Computed values

L10 TiAl(101) / 7 atomic planes of N-terminated rock-salt TiN(111) / L10 TiAl(101) junction, bottom to top, 2:4:2 surface-cell matching, strain up to 4%, close-packed rows parallel, leads aligned
functional: r²SCAN
remark: an idealized interface
net Bader charge on the lower TiAl per unit interface area: 15.8 e/nm²
σ$_{Bader}$(TiN): -31.6 e/nm²
net charge per unit area of the upper TiAl from Bader analysis: 15.8 e/nm²